Simulation summary

r2SCAN gives ThNBr in P4/nmm (remark: doubtful) a lattice constant c of 8.143 Å. Experiment gives it a = 4.11, c = 7.468 Å (PbFCl type).